DFT results

According to r2SCAN+rVV10, C20H12FIO2S in P-1 has a calculated least direct gap with spin-orbit coupling of 2.73 eV.

According to r2SCAN+rVV10, La₄GeAs₂S in P2/m has an interband ε2 (3 eV) of 7.2 and an interband ε2 (5 eV) of 7.5.

According to r²SCAN, CaCu₂Al₂ in P4/nmm has an electrons per atom (filled shells, Cu 3d) of 9.7, a band centre from the Fermi level (filled shells, Cu 3d) of -3.48 eV, an electrons per atom (filled shells, Al 3p) of 2.7 and a band centre from the Fermi level (filled shells, Al 3p) of -2.58 eV.

At the r²SCAN level, Rb₃(B₁₂H₁₂)Br in R3̄m shows a shear modulus of 10.9 GPa, a Young's modulus of 26.9 GPa, a Poisson ratio of 0.23, a density of 2.33 g/cm³, a hydrostatic bulk modulus of 16.7 GPa and a universal anisotropy index of 0.31.

According to r²SCAN, BaIrB in Cmce has a unscreened plasma energy of free electrons of 2.50 eV, a least unscreened plasma energy over polarisations of 1.64 eV, a lowest plasmon of 10.96 eV, a sunlight absorbed by an opaque piece of 53 %, a daylight through a 10 nm film of 34 % and a width of hyperbolic range of 0.00 eV.

At the r2SCAN + SOC level, La2CuAsS5 in Cmc21 shows a valence spin splitting of 20 meV, a conduction spin splitting of 0.00 meV and a conduction spin splitting coefficient α of 0.12 eV Å.

According to r²SCAN, ScRh₂Ge in P4/mmm has a reflectance (450 nm) of 53 %, a reflectance (550 nm) of 48 %, a reflectance (633 nm) of 50 % and a reflectance (650 nm) of 50 %.

At the r2SCAN+rVV10 level, CoNSe in C2/m shows a formation energy of -0.1 eV per atom.